Simulation summary

Calculations on RuO(EtCp) adsorbed on Ru(0001) with rev-vdW-DF2 yield a q_ads (Bader) of -0.47 e, a change in work function due to adsorption of one adsorbate per 1.02 nm² of -1.08 eV and a harmonic ν_max of the adsorbate of 3153 cm^-1.
With r2SCAN+rVV10, we obtain for CO2 adsorbed on amorphous Si3N4 with 4.3 NH2 and 4.3 NH per nm² (coverage 0.86 × 10¹⁴ cm⁻², molecular state) (remark: one small patch, and a learned potential made the glass; the surface is metastable, as it has a lower form; at best metastable, as a reacted form is lower in r2SCAN+rVV10) an adsorbate net charge from Bader analysis of -0.05 e and a shift in the local vacuum level above the surface upon adsorption of 0.14 eV.
Calculations on CH2N adsorbed on Mo(111) with rev-vdW-DF2 yield a q_ads (Bader) of -1.13 e, a change in work function due to adsorption of one adsorbate per 1.2 nm² of -0.10 eV and a harmonic ν_max of the adsorbate of 3020 cm^-1.
With rev-vdW-DF2, we obtain for CHC(C)CHCHC adspecies on the Si termination of NiSi2(111) (remark: the surface itself rearranges) a q_ads (Bader) of -3.23 e, a change in work function due to adsorption of one adsorbate per 1.15 nm² of -0.25 eV and a harmonic ν_max of the adsorbate of 3066 cm^-1.
With rev-vdW-DF2, we obtain for CHC adsorbed on Ni/Si-terminated NiSi(111) precovered with 13.0 Si per nm² (1.16 nm² cell) a q_ads (Bader) of -2.75 e, a ΔΦ (after minus before adsorption) of -0.18 eV and a harmonic ν_max of the adsorbate of 2990 cm^-1.
Calculations on SiF2 on clean TiN(100) (coverage 0.86 × 10¹⁴ cm⁻², molecular state) with r2SCAN+rVV10 yield an adsorbate net charge from Bader analysis of -0.03 e and a change in surface work function due to the adsorbate of 0.71 eV.
Calculations on NH_ads on tungsten (110) with rev-vdW-DF2 yield a q_ads (Bader) of -0.97 e, a change in work function due to adsorption of one adsorbate per 1.14 nm² of -0.26 eV and a harmonic ν_max of the adsorbate of 3381 cm^-1.
Calculations on HfCl4 on p(2×2)-O/Ir(111), 0.25 ML O in fcc hollows (coverage 0.98 × 10¹⁴ cm⁻², molecular state) with r2SCAN+rVV10 yield an adsorbate net charge from Bader analysis of 0.19 e and a change in surface work function due to the adsorbate of 0.28 eV.
With rev-vdW-DF2, we obtain for atomic Cu adsorbed on Cu(111) a q_ads (Bader) of 0.02 e, a change in work function due to adsorption of one adsorbate per 0.9 nm² of -0.33 eV and a harmonic ν_max of the adsorbate of 178 cm^-1.
Calculations on CHNH2 adsorbed on C49 TiSi2(021) with Si termination (a < c < b setting) with rev-vdW-DF2 yield a q_ads (Bader) of -0.82 e, a change in work function due to adsorption of one adsorbate per 1.36 nm² of -0.52 eV and a harmonic ν_max of the adsorbate of 3442 cm^-1.
Calculations on HCl adsorbed on the bare (111) facet of Al (coverage 0.91 × 10¹⁴ cm⁻², molecular state) with r2SCAN+rVV10 (remark: at best metastable, as a reacted form is lower in r2SCAN+rVV10; some Bader basins are ill defined) yield an adsorbate net charge from Bader analysis of -0.08 e.
With r2SCAN+rVV10, we obtain for ZrCp(NMe2)3 adsorbed on fluorinated α-Al2O3(0001), with 15.3 bridging F per nm² (coverage 0.73 × 10¹⁴ cm⁻², molecular state) an adsorbate net charge from Bader analysis of 0.04 e and a shift in the local vacuum level above the surface upon adsorption of 0.00 eV.